With r2SCAN+rVV10//rev-vdW-DF2, we obtain for the reaction HCHO* → HCO* + H* on Ru(0001) precovered with 5.9 Cl per nm² (1.02 nm² cell) (remark: the same calculation in rev-vdW-DF2 missed its lab check on clean surfaces' barriers) an activation energy from the adsorbed reactant of 0.11 eV, a reverse reaction barrier with respect to separately adsorbed products of 0.76 eV and a transition-state energy relative to that on the clean surface, both referenced to the gas phase of 0.63 eV.

Calculations on the decomposition of chemisorbed or physisorbed Hf(NH2)F4 to surface-bound Hf(NH)F4 and H on Hf/N-terminated HfN(100) with RPBE//rev-vdW-DF2 yield an activation energy from the adsorbed reactant of 1.37 eV.